formula; case; functional; mean Pr bond length [Å]
HfO₂ with the monoclinic P21/c structure, Pr acceptors on 6.25% of the cation sublattice, O-site vacancies (1.56%) providing charge compensation; fully relaxed, single Hf₃₀Pr₂O₆₃ SQS; r2SCAN+rVV10; 2.329